{"compound": "PtIrYSi2(100)", "space_group": "P4/nmm", "system": "10.2 Å film", "method": "optB88-vdW", "electronic density of states near the Fermi level (within about 0.2 eV) [states/eV per atom]": 0.464}
{"compound": "CaSc2Zn9", "space_group": "C2/m", "system": "Au substituting for Zn (site 2 of 3), 1 in 27", "method": "r²SCAN+SOC", "electronic density of states near the Fermi level (within about 0.4 eV) [states/eV per atom]": 0.537}
{"compound": "Nb5Ta6", "space_group": "C2/m", "system": "neutral Nb on the Ta site (site 1 of 3), 33-atom cell", "method": "PBEsol", "electronic density of states near the Fermi level (within about 0.4 eV) [states/eV per atom]": 1.346}
{"compound": "ilmenite NbLiO3", "system": "Ir at the Nb position, 1 in 8", "method": "SevenNet-0 (machine-learned potential)", "substitution energy [eV]": 7.20}
{"compound": "TaHfTiSe6", "space_group": "P3m1", "system": "neutral Ta interstitial, 36-atom cell, from the pure elements", "method": "rev-vdW-DF2", "remark": "doubtful: it includes the strain energy of another functional's geometry", "formation energy E_f [eV]": -0.46}
{"compound": "RhIrP4", "space_group": "Pc", "method": "r2SCAN", "average volume per atom [Å³ per atom]": 15.2}
{"compound": "BiNiLa(110)", "space_group": "F-43m", "system": "9.4 Å film", "method": "HSEsol", "calculated minimum direct energy gap [eV]": 0.760}
{"compound": "IrW", "system": "thin (110)-oriented layer, about 8 Å thick ({100} on the underlying cubic axes)", "method": "PBEsol", "work function [eV]": 4.95}
{"compound": "Zn3Pt4Pd4", "space_group": "Cm", "method": "PET-OMAD-S (machine-learned potential)", "transverse acoustic velocity v_T in polycrystalline form [km s⁻¹]": 1.889, "Debye temperature (elastic) [K]": 261.0}
{"compound": "CN", "space_group": "Pnnm", "system": "Ni at the N position, 1 in 24", "method": "LDA", "remark": "doubtful: it includes the strain energy of another functional's geometry", "substitution energy [eV]": 4.94}
{"compound": "Al2In4Sr3(010)", "space_group": "C2/m", "system": "9.7 Å film", "method": "BEEF-vdW", "work function [eV]": 3.76}
{"compound": "Hf2O(010)", "space_group": "Pnnm", "system": "8.5 Å film", "method": "TM", "electronic density of states near the Fermi level (within about 0.2 eV) [states/eV per atom]": 0.963}
{"compound": "LaYScAlO6", "space_group": "R3", "method": "SevenNet-l3i5+D3(BJ) (machine-learned potential)", "Debye temperature (elastic) [K]": 506.6}
{"compound": "Sn2Ge3C", "space_group": "Imm2", "method": "PBEsol+D3", "electronic density of states near the Fermi level (within about 0.2 eV) [states/eV per atom]": 0.135}
{"compound": "Tl5Te3", "space_group": "I4/mcm", "system": "Se at the Te position (10-fold site), 1 in 12", "method": "LAK", "electronic density of states near the Fermi level (within about 0.4 eV) [states/eV per atom]": 0.379}
{"compound": "tetragonal WCaO4", "system": "Bi at the Ca position, 25% Bi", "method": "LDA", "remark": "doubtful: the moment doesn't fit the electron count, so bands are partly filled on this k-mesh", "total spin magnetic moment of the cell [μB]": 0.814, "largest single-site spin moment (m_max) [μB]": 0.340}